Formula & Symmetry & System & Functional & Remark & Result \\
\hline
Al7Zn7CuTiP8S8 & R3m & - & r2SCANh & - & volume per atom 20.0 Å³/atom \\
CsAg5Te3 & P42/mnm & - & hybrid DFT (HSE06) & - & formation enthalpy -0.41 eV/atom \\
MoTiN2 & P63/mmc & - & DFT (r2SCAN) & - & volume per atom 9.8 Å³/atom \\
Ir3RuNa4Ge4(001) slab & P-4m2 & - & DFT (r2SCAN) & - & H adsorption energy (r2SCAN) -0.24 eV; r2SCAN E_ad(CO) -0.42 eV; difference in adsorption energy (H minus CO) at the r2SCAN level 0.19 eV \\
Bi15TlO8F32 & P1 & - & DFT (r2SCAN) & - & optical dielectric constant calculated with r2SCAN 3.91 \\
Co5Ge & C2/m & - & DFT (r2SCAN) & - & density 9.11 g/cm3; total DOS at the Fermi energy 0.671 per eV per atom \\
Ag3Ba4Si20 & P-43n & - & DFT (r2SCAN) & - & mean formation energy of a set of vacancies 1.49 eV \\
Ir4YCsGe2Si2 & P4/mmm & - & DFT (r2SCAN) & - & net magnetic moment μ 0.00 μB per atom \\
BeGa2N2 & P3m1 & - & DFT (r2SCAN) & - & volume per atom 10.9 Å³/atom \\
Si2As2O7 & P-1 & - & hybrid DFT (HSE06) & - & calculated band-gap energy 5.45 eV \\
ordered Ba0.5Ca0.5SiN2(100) slab & P21/c & - & band alignment in G0W0 (on r2SCAN's bands) & - & G₀W₀ ionization energy (IE) of the lowest-energy facet 2.59 eV; EA (G0W0) -2.46 eV \\
Nb6Ba7O21 & R-3m & - & DFT (r2SCAN) & - & calculated band-gap energy 0.00 eV \\
Cd3CaS4(210) slab & Pm-3m & - & DFT (r2SCAN) & - & E_surf 0.57 J/m² \\
GdNi4Al & Cmmm & (110) surface & DFT (r2SCAN) & on the GdNi side of (110), next to Gd and Ni & dissociative chemisorption energy of H2O with fragments on neighbouring sites at the r²SCAN level -3.23 eV \\
ZnCuHf2Ge2 & Immm & - & DFT (r2SCAN) & - & formation enthalpy -0.53 eV/atom \\
HgCu2O4 & I41/a & - & an optimally tuned hybrid (PBE-based, with a spin-orbit correction) & - & calculated band gap indirectness (E_dir − E_g) from the optimally tuned hybrid 0.03 eV \\
Cs2(N3)I & P4/mbm & - & r2SCAN+rVV10 & - & G-modulus 9 GPa; E-modulus 24 GPa \\
Zn3Au3Rh2(001) slab & Pmma & sites: 1 & RPA, on RPBE's structures & - & ΔE_ads of OH at the RPA level 1.53 eV \\
Al2GaFeMn2 & Amm2 & - & DFT (r2SCAN) & - & G-modulus 74 GPa; E-modulus 182 GPa \\
Rh4CsGeSiAs & P4/nmm & - & DFT (r2SCAN) & - & formation enthalpy -0.64 eV/atom \\
Ac2AlVO6 & I4/mmm & - & hybrid DFT (HSE06) & - & volume per atom 11.9 Å³/atom \\
La2Nb3Si4 & Pnma & - & DFT (r2SCAN) & - & formation enthalpy -0.72 eV/atom \\
NaCa5GeAsO2 & Pmma & - & DFT (r2SCAN) & - & net magnetic moment μ 0.00 μB per atom \\
Sc3C2 & Fddd & - & DFT (r2SCAN) & - & density 3.32 g/cm3; formation energy with respect to competing phases 14 meV per atom; crystal binding energy relative to isolated atoms 6.07 eV/atom; total DOS at the Fermi energy 0.03 per eV per atom \\